| compound | space group | system | theory | result |
|---|---|---|---|---|
| Co₇Zn₄Si | Immm, No. 71 | - | r²SCAN | bulk modulus 167 GPa |
| MoTe2 | R32 | - | r²SCAN+D4 | total magnetic moment per atom 0.00 μB per atom |
| Zr₃SiC₂(0001) slab | P6₃/mmc, No. 194 | - | r²SCAN | surface energy σ 2.22 J m⁻² |
| BaSi2Se5 | I-42d | - | r²SCAN | shear modulus μ 14 GPa; Young's modulus 36 GPa |
| Na₄Cu₂Te₂S | Cmcm, No. 63 | - | r²SCAN | calculated density 3.38 g cm⁻³; decomposition energy (negative if stable) 111 meV atom⁻¹; cohesive energy per atom 2.92 eV per atom |
| Mg₃In₂Sn₃As₈ | P4̄2m, No. 111 | - | r²SCAN+rVV10 | shear modulus μ 25 GPa; Young's modulus 65 GPa |
| SmMgCu(101̄0) slab | P6̄2m, No. 189 | - | r²SCAN | surface energy σ 1.21 J m⁻² |
| molybdic anhydride (MoO₃) | R3, No. 146 | (112̄0)-oriented surface, on: anion, u: Mo 0 | r²SCAN+U with 0 eV on Mo | ΔE_H* (anion site) -0.86 eV |
| GaAlS₃ | P3̄m1, No. 164 | non-spin-polarized | r²SCAN+rVV10 | calculated density 3.21 g cm⁻³; cohesive energy per atom 4.22 eV per atom |
| NaAg3O4 | Pm-3n | - | HSE | total magnetic moment per atom 0.06 μB per atom |
| PtCuZn₂(111) slab | Fm3̄m, No. 225 | - | r²SCAN+rVV10 | electron work function 4.44 eV |
| Cu₂MgO₄ | I4₁/amd, No. 141 | - | r²SCAN+U | bulk modulus 84 GPa |